First-principles data

With PBEsol, we obtain for W3VO8 (tungsten vanadium oxide) in Cm, no. 8 a density of states within about 0.4 eV of the Fermi level of 0.336 states/eV per atom.
With PBEsol, we obtain for Cd_Ca in CaGe2 (calcium germanide) in P-3m1, no. 164 (1/9 substitution) (remark: doubtful: it includes the strain energy of another functional's geometry) a substitution energy of 2.07 eV.
Calculations on BiSbSeTe2 in R3m, no. 160 with PET-OMAD-S+D3(BJ) (machine-learned potential) yield an elastic constant C44 of 36.62 GPa and a Poisson's ratio (Hill average) of 0.297.
With PBE+D3, we obtain for the (010) surface of ordered Ga0.6Al0.4As in Cm, no. 8 (8.1 Å thick) an electron affinity of 3.93 eV.